Simulation summary

formula & system & theory & remark & lower principal strain of the bottom electrode to fit the film (positive if tensile) [%] & higher principal strain of the bottom electrode to fit the film (positive if tensile) [%] & lower principal strain of the top electrode to fit the film (positive if tensile) [%] & higher principal strain of the top electrode to fit the film (positive if tensile) [%] \\
\hline
a shorted capacitor of tetragonal (P4mm) BaTiO3 (001) on SrO-ended SrRuO3(001) and under Ir(001) & 17 cation planes thick, ending in TiO2, cubic perovskite SrRuO3 and fcc Ir strained to fit the film, abrupt single-domain model & r2SCAN+rVV10 & not checked against measurements & 1.2 & 1.2 & 3.1 & 3.1 \\